Calculated properties

GGA-PBE predicts that the (100) surface of indium bismuthide (P4/nmm, #129) (12.4 Å thick) has a mean distance to the nearest neighbour of 3.225 Å, a distance between the film's outermost nuclei of 9.939 Å and a shortest distance between two atoms of 3.173 Å.
HSE06@PBE predicts that the (100) surface of InGa2P3 (I-4m2) (3.9 Å film) has an electron affinity of 3.39 eV.